Q: What does DFT (PBEsol) give for CaPdRhGe$_{2}$ (space group I$\bar{4}$m2, no. 119)?
A: The ΔE$_{f}$ is -0.76 eV atom⁻¹.

Task: estimate the r2SCAN meta-GGA result for Mg2Ag6B (space group Fm-3m).
Answer: intrinsic resistivity at 300 K 18.8 uOhm cm

Task: estimate the HSE06 hybrid DFT result for ScGaWO$_{6}$ (space group P$\bar{3}$1c, no. 163) (lattice parameters set to ScInWO$_{6}$ values) (remark: without LO-TO splitting).
Answer: highest optical phonon frequency at Γ 772 cm-1

Task: estimate the DFT (PBEsol) result for Al$_{4}$PAsSb$_{2}$ (space group R3m, no. 160).
Answer: bulk modulus B 63 GPa

Q: What does SOGGA11-X give for InGa2Sb3 (space group C2221)?
A: The computed lowest direct band-gap energy E$_{dir}$ is 1.748 eV.

Q: What does HSE06 hybrid DFT give for RhZn$_{2}$Ga (space group P6$_{3}$/mmc, no. 194)?
A: The average volume per atom is 15.3 A^3/atom.

Q: What does DFT (PBEsol) give for Ca$_{2}$AgAlS$_{4}$ (space group I$\bar{4}$2m, no. 121)?
A: The ΔE$_{f}$ is -1.32 eV atom⁻¹.

Task: estimate the r2SCAN meta-GGA result for TaNbRu$_{4}$Co$_{2}$ (space group I4/mmm, no. 139).
Answer: D$_{calc}$ 12.13 g/cm³, mean nearest-neighbour (NN) spacing 2.679 Å, a-axis length 5.366 Å, unit-cell parameter c 7.567 Å and average of the 12 shortest interatomic distances from the Co site 2.681 Å

Task: estimate the GFN1-xTB (tight binding) result for Mo$_{3}$S$_{3}$Se$_{2}$Te (space group P3m1, no. 156) (-0.8% uniaxial strain parallel to [1$\bar{1}$00]) (remark: doubtful: it relaxed to a cell whose proportions differ from the given one's by over 8%).
Answer: energy relative to the unstrained structure 0.522 meV/atom and uniaxial stress (+ tensile, − compressive) -1.138 GPa

Task: estimate the HSE06 hybrid DFT result for Ca$_{4}$MgTe$_{5}$ (space group Immm, no. 71).
Answer: average volume per atom 31.2 A^3/atom

Q: What does PBE0-1/3 give for Fr$_{2}$K$_{2}$OBr$_{2}$ (space group I4/mmm, no. 139)?
A: The average volume per atom is 37.5 A^3/atom.

Q: What does PET-MAD-S 1.6 (machine-learned potential) give for In$_{2}$AsBi (space group I$\bar{4}$2d, no. 122)?
A: The frequency of the lowest Γ-point optical mode (negative values denote imaginary frequencies) is 36.70 cm-1.